DFT results

- HfRh2Fe (P4/mmm): SCAN (remark: not the ground state; doubtful: it includes the strain energy of another functional's geometry) ΔE_f -0.69 eV/atom
- trigonal SrOsRuO₆ (P312): RPA@r2SCAN formation energy referenced to the P-31m phases of SrRu₂O₆ and SrOs₂O₆ -39.02 meV atom⁻¹
- trigonal CoPdAu₂In (P3m1): r²SCAN (remark: not the ground state) ΔE_f -0.07 eV/atom
- rhombohedral Cs₂MgC₂O₆ (R-3m): MACE-MPA-0 (machine-learned potential) elastic stiffness coefficient c44 12.91 GPa, Poisson's ratio (Voigt–Reuss–Hill average) 0.227, polycrystalline longitudinal sound velocity 3.312 km/s, aggregate shear-wave velocity V_S 1.968 km/s, θ_D from elastic constants 254.2 K
- tetragonal Sr₂Ni₃P₄ (P-4m2): HSE (remark: doubtful: it includes the strain energy of another functional's geometry) ΔE_f -0.75 eV/atom
- cubic Pt₃Cd (Pm-3m): GGA-PBEsol resistivity ρ at 300 K 11.6 μΩ·cm
- monoclinic Ba₂H₂BrCl₃ (Pm): GGA-PBEsol (remark: doubtful) m_h* (harmonic average over directions) 1.419 m_0
- orthorhombic Cd₂HgMgS₄ (Pmm2): MS-B86bl volume 25.4 Å3/atom
- YMgZnAl (F-43m), at 1.5 GPa: HSE (remark: without LO-TO splitting) top zone-centre optical mode 267 cm-1
- orthorhombic Cu₃Al₅ (Amm2): EAM (force field) (remark: doubtful: it relaxed to a cell whose proportions differ from the given one's by over 8%) volume 15.0 Å3/atom
- hexagonal BaHOI (P6₃mc): PBEsol+D3(BJ) (remark: doubtful: it includes the strain energy of another functional's geometry) ΔE_f -2.07 eV/atom
- orthorhombic BaPdAgSnGe (Imm2): r²SCAN ΔE_f -0.52 eV/atom
- HfNbRuZn (I4/mmm), +3.38% shear strain between [001] and [110]: MACE-MPA-0 (machine-learned potential) (remark: doubtful: it relaxed to a cell whose proportions differ from the given one's by over 8%; without LO-TO splitting) top zone-centre optical mode 201 cm-1
- tetragonal AgBGeO₄ (I-4): TPSS volume 11.8 Å3/atom
- orthorhombic Hg₃Zn₂Al (Cmmm): LDA density of electronic states g(E) within roughly 0.2 eV on either side of the Fermi level 0.321 states/eV per atom
- monoclinic BeSiBiSb (Cc): r2SCAN+SOC formation energy referenced to the I-42d phases of BeSiSb₂ and BeSiBi₂ 1.698 meV atom⁻¹